Computed values

According to DFT-PBEsol, alpha-LiBO2 (-2.25% uniaxial strain along [001]) has a conduction-band effective mass of 0.62 m_e.
At the DFT-PBEsol level, SnSi4Ge5 (I-4) (+2% uniaxial strain along [100]) shows a conduction-band effective mass of 0.27 m_e.
According to GLLB-SC, Ba2S3 (I41md) (remark: doubtful) has a conduction-band effective mass of 0.71 m_e.
According to DFT-PBE, ScCu2InO4 (P-3m1) has a conduction-band effective mass of 0.48 m_e.